First-principles data

At the RPBE on rescaled PBEsol geometries level, the surface step with line direction [1-10] on the (110) plane of tungsten silicide WSi2 (C11b structure, unreconstructed, one layer high, from the vicinal (3 3 -2) surface with terraces 11.7 Å wide, third lowest-energy edge termination in PBEsol at midway chemical potentials, whose least coordinated atom is W with 5 neighbours, with 1 fewer Si atom per period than the crystal and its terraces would have) (remark: such dipoles came out smaller than the few measured ones) shows a step dipole per period along the edge (positive values lower the work function) of 0.396 D.

According to LDA on rescaled PBEsol geometries, the surface step with line direction [-111] on the (211) plane of Mo in Im-3m (vicinal model: unreconstructed (312), single-height steps, terrace width = 6.6 Å) (remark: such dipoles came out smaller than the few measured ones) has a step dipole per period along the edge (positive values lower the work function) of -0.056 D.

At the LDA on rescaled PBEsol geometries level, the close-packed ledge of type A, with a fourfold microfacet, on (111)-oriented surfaces of nickel silicide NiSi2 (C1 (fluorite) structure, non-reconstructed stepped (223) surface, whole Si-Ni-Si sandwich outermost, one-layer steps between 15.4 Å terraces, energetically second most favourable edge in PBEsol halfway between the chemical potential limits, edge coordination down to 5 at Si, surplus of 1 Si per step period over crystal and terraces) (remark: rough, as it depends on the slab's thickness; such dipoles came out smaller than the few measured ones) shows a step dipole per period along the edge (positive values lower the work function) of -0.121 D.

At the r²SCAN+rVV10 on rescaled PBEsol geometries level, the step along [011] on the Al-ended (100) surface of RuAl in Pm-3m (unreconstructed, one layer high, from the vicinal (5 -1 1) surface with terraces 10.5 Å wide, second lowest-energy edge termination in PBEsol at midway chemical potentials, whose least coordinated atom is Al with 4 neighbours, with 1 more Al atom per period than the crystal and its terraces would have) (remark: such dipoles came out smaller than the few measured ones) shows a step dipole per period along the edge (positive values lower the work function) of -0.694 D.